Calculated properties

Q: What does LDA give for anatase TiO2 with 4 P for Ti and 1 Ti vacancy in 16 formula units (lowest arrangement found, stress-free, space group P1, the ideal anatase cell's axes a ≤ b, single domain at 0 K and fixed strain) (remark: the same calculation in r2SCAN+rVV10 missed its lab check)?
A: The lowest principal static dielectric constant is 14.6, the intermediate principal value of the static permittivity tensor is 21.3 and the largest principal static dielectric constant is 26.8.